Relaxed structures from a DFT study of a free-standing 1.32 nm thick (0001) film of NbSi2 (P6222); 6 atomic layers

They can include metastable forms, forms that only their symmetry keeps from distorting, and reference structures, such as a clean host or a free molecule. Many lattices were held, and may come from another functional.

A film (6 Nb and 12 Si atoms), relaxed in PBEsol:
18
Lattice="4.8062 0 0 2.4031 4.1623 0 0 0 26" pbc="T T F"
Si 1.222 0.721 7.499
Si 5.987 3.441 7.499
Nb 3.605 2.081 7.574
Nb 2.403 0 9.745
Si 4.795 1.317 9.69
Si 2.415 2.846 9.69
Si 3.661 0.673 11.911
Nb 1.202 2.081 11.893
Si 3.549 3.489 11.911
Si 1.146 0.673 14.089
Nb 3.605 2.081 14.107
Si 6.064 3.489 14.089
Nb 2.403 0 16.255
Si 4.818 1.317 16.31
Si 2.392 2.846 16.31
Nb 1.202 2.081 18.426
Si 3.584 0.721 18.501
Si 3.626 3.441 18.501

A film (6 Nb and 12 Si atoms), relaxed in r2SCAN:
18
Lattice="4.8062 0 0 2.4031 4.1623 0 0 0 26" pbc="T T F"
Si 1.237 0.724 7.478
Si 5.972 3.438 7.478
Nb 3.605 2.081 7.551
Nb 2.403 0 9.737
Si 4.793 1.307 9.674
Si 2.416 2.855 9.674
Si 3.67 0.67 11.909
Nb 1.202 2.081 11.887
Si 3.539 3.493 11.909
Si 1.136 0.67 14.091
Nb 3.605 2.081 14.113
Si 6.073 3.493 14.091
Nb 2.403 0 16.263
Si 4.819 1.307 16.326
Si 2.39 2.855 16.326
Nb 1.202 2.081 18.449
Si 3.569 0.724 18.522
Si 3.64 3.438 18.522
